DFT results

formula  case  theory  remark  indium-115 quadrupolar coupling C_Q [MHz]
a-InZnO (In:Zn = 5:1)  In atom (bonded to 4 O and 1 H; to 5 O without the defect; 2.24 Å from the defect) at an O vacancy holding one H (charge +1; as H on metal; the missing O was bonded to 4 In; nearest metals In at 2.0 Å, In at 2.4 Å, In at 2.4 Å, In at 2.9 Å and In at 3.4 Å)  HSE06 on r2SCAN geometries  such values missed their lab check, which had only other elements; a learned potential made the glass; the sign means little, as η is near 1  -268